Compound  Symmetry  Case  Method  Result  experimental value
ordered Ge0.4Si0.6  Imm2  -0.5% uniaxial strain along [001]  SCAN  calculated band gap 0.58 eV  -
Si2GeO6  C2  -  HSE06@PBE  calculated band gap 6.48 eV  -
CaZnO2 (calcium zinc oxide)  P-6m2  -  PBE  volume 14.3 Å³/atom  -
ordered BaZr0.5Hf0.5O3  Fm-3m  -  SevenNet-l3i5 (machine-learned potential)  formation energy -3.31 eV/atom  -
Ru  Fm-3m  -  PBE  bulk modulus 308 GPa  Ru (P63/mmc): bulk modulus = 320.8 GPa (298 K, isothermal)
beta-pyrochlore Os2RbO6  -  +3% uniaxial strain along [001], other dimensions held  PET-MAD-S 1.6 (machine-learned potential)  energy relative to the unstrained cell 8.478 meV/atom; uniaxial stress, positive in tension 6.108 GPa  -
RuFeBr6 (ruthenium iron bromide)  -  2D sheet  PBE  magnetic moment 0.75 μB/atom  -
MgGeN2  R-3m  +1% biaxial strain in the (0001) plane  PBEsol  lowest optical phonon at the zone centre (negative if imaginary) 206.9 cm⁻¹; mean electronic relative permittivity 6.472; long-wavelength refractive index (mean over directions) 2.544; birefringence (extraordinary less ordinary index) -0.226  -